First-principles data

* Ag2In2Te3S [C2]: r2SCAN+rVV10 bulk modulus B 45 GPa
* TaNb₅Sn₂ [P4/mmm, no. 123]: r²SCAN bulk modulus B 169 GPa
* La₈Ga₇Si₉ [P6̄m2, no. 187]: r2SCAN+rVV10 bulk modulus B 84 GPa
* CaBeSi [P63/mmc]: r2SCAN+rVV10 bulk modulus B 67 GPa
* YHfTaB₆ [P6mm, no. 183]: r²SCAN bulk modulus B 239 GPa
* In3GaSe3 [Pnnm]: r²SCAN bulk modulus B 27 GPa
* Ni₃CoO₄ [Pm3̄m, no. 221]: r2SCAN+U bulk modulus B 207 GPa
* Bi₂TeS₂ [R3m, no. 160]: r2SCAN+rVV10 bulk modulus B 34 GPa